Calculated properties

Ba6Bi2NF (Fm-3m) / r²SCAN+rVV10 / DOS at E_F with SOC 0.58 per eV per atom
Sr2TaNb4O9 (P4/mmm) / DFT-r2SCAN / DOS at E_F with SOC 0.14 per eV per atom
Ta3Nb3Rh2 (Pmm2) / DFT-r2SCAN / DOS at E_F with SOC 0.47 per eV per atom / binding energy per atom relative to free atoms (SOC included) 6.86 eV/atom
SrAlSn2 (P21/m) / DFT-r2SCAN / DOS at E_F with SOC 0.21 per eV per atom
La8Sn5As (I-4) / DFT-r2SCAN / DOS at E_F with SOC 0.84 per eV per atom
La2Pt4InSi3 (P-4m2) / DFT-r2SCAN / DOS at E_F with SOC 0.48 per eV per atom
Ti3TaN4 (Pm-3m) / DFT-r2SCAN / DOS at E_F with SOC 0.42 per eV per atom / binding energy per atom relative to free atoms (SOC included) 6.81 eV/atom
IrGe4 (Ccce) / DFT-r2SCAN / DOS at E_F with SOC 0.22 per eV per atom
La4NiAu3 (Pmm2) / DFT-r2SCAN / DOS at E_F with SOC 0.79 per eV per atom
Ca3Ag2Au4 (C2/m) / DFT-r2SCAN / DOS at E_F with SOC 0.32 per eV per atom
Sr6Sb2N (P21/c) / r²SCAN+rVV10 / DOS at E_F with SOC 0.46 per eV per atom
BaCaSn6 (P-6m2) / DFT-r2SCAN / DOS at E_F with SOC 0.38 per eV per atom
Hg2Pt3SnS6 (P-3m1) / DFT-r2SCAN / DOS at E_F with SOC 0.12 per eV per atom
BaAuSn (P-6m2) / DFT-r2SCAN / DOS at E_F with SOC 0.55 per eV per atom
Ca2Ag3AlSn4 (P-4m2) / DFT-r2SCAN / DOS at E_F with SOC 0.20 per eV per atom
Sr2PtAg2 (Cmcm) / DFT-r2SCAN / DOS at E_F with SOC 0.39 per eV per atom